Calculated properties

Crystal  Space group  System  Functional  Remark  Result
monoclinic ZrO2  P21/c  F on O's site next to N on O's site, charge +1, spin 1/2, on the O site with 3 Zr at a mean 2.09 Å and the O site with 3 Zr at a mean 2.09 Å, about C1 symmetry, nucleus: Zr with 6 O at 2.06 to 2.30 Å and 1 N at 2.15 Å, 2.15 Å from the atom with the most spin  DD-PBE0 on HSE06 geometries  this charge is never the stable one  quadrupole coupling eQVzz/h of ⁹¹Zr -22.6 MHz; net spin on the atom (in its Voronoi cell) 0.006 electrons
HfZrO4  Pc  La on Hf's site next to W on Hf's site, polar orthorhombic phase, Hf and Zr in alternate (001) planes, charge -2, spin 3/2, about C1 symmetry, nucleus: Zr with 7 O at 2.05 to 2.31 Å, 3.46 Å from the atom with the most spin  r2SCAN on HSE06 geometries  not checked against measurements  quadrupole coupling eQVzz/h of ⁹¹Zr -21.1 MHz